Computed values

CaFe2O(BO3)2 (R32), (10-14) surface, ending in O over Fe, from the bulk band edges by HSE06 -> electron affinity χ 3.61 eV
Ba4O10Ti3(001) slab (I4/mmm), terminated by BaO over TiO2, from the bulk band edges by r2SCAN -> electron affinity χ 0.97 eV
Ru2Ge3 (P-4c2), (102) surface, ending in Ge over Ge and 2 Ru, from the bulk band edges by HSE06 -> electron affinity χ 3.38 eV
La2MgO4 (I4/mmm), (101) surface, ending in O over La, from the bulk band edges by HSE06 -> electron affinity χ 1.45 eV